r²SCAN+rVV10 run on Al2LaLuO6 in P4/mmm (remark: doubtful: it includes the strain energy of another functional's geometry) finished: energy of mixing from LaAlO3 and LuAlO3 in the Pm-3m structure = 7.737 meV/atom
HISS run on Al4La3LuO12 in Im-3m (remark: doubtful: it includes the strain energy of another functional's geometry) finished: energy of mixing from LaAlO3 and LuAlO3 in the Pm-3m structure = 6.613 meV/atom